r²SCAN run on La2Ni3PdGa4 [P-4m2] finished: optical reflectivity R at 450 nm = 49 %, optical reflectivity R at 550 nm = 55 %, optical reflectivity R at 633 nm = 60 %, optical reflectivity R at 650 nm = 60 %
r²SCAN run on scheelite-type PrAsO4 finished: elastic modulus c11 = 232 GPa, elastic modulus c12 = 122 GPa, elastic modulus c13 = 101 GPa, elastic modulus c33 = 205 GPa, elastic modulus c44 = 63.7 GPa, elastic modulus c66 = 78.7 GPa